Calculated properties

| Formula | Symmetry | Method | Remark | Average distance from the Te site to its first coordination shell [Å] |
|---|---|---|---|---|
| KSc2AgTe4 | P2/m | GGA-PBEsol | - | 2.992 |
| Bi5Sb3Te12 | Pm | r²SCAN | - | 3.103 |
| In6Te7 | P21/m | GGA-PBEsol | - | 2.991 |
| GeCTe4 | Cc | GGA-PBE | - | 2.358 |
| ordered Hf0.5Ti0.5Te2 | Pc | GGA-PBE | - | 2.925 |
| GaAsP2Te6 | R3 | rVV10 | doubtful | 2.548 |
| InGaTe3 | Cm | DFT-LDA | - | 2.820 |
| HfGeSiTe6 | P2 | GGA-PBE | - | 2.630 |